Computed values

[PBE] strontium tungstate (I4_1/amd): cell volume per atom = 17.4 Å^3/atom
[PET-OMAD-S (machine-learned potential)] ZrVN2 (P-6m2): cell volume per atom = 12.0 Å^3/atom